Calculated properties

[r²SCAN] Mo2C (space group Pbcn), Cd_i migration, lattice constants a < c < b: Bader atomic charge of cadmium in the transition-state configuration = 0.10 e, local magnetic moment on Cd in the transition state = 0 Bohr magnetons, saddle-point relaxation volume = 19.8 Å3, shortest Cd-C interatomic distance at the saddle point = 2.37 Å, shortest Cd-Mo interatomic distance at the saddle point = 2.44 Å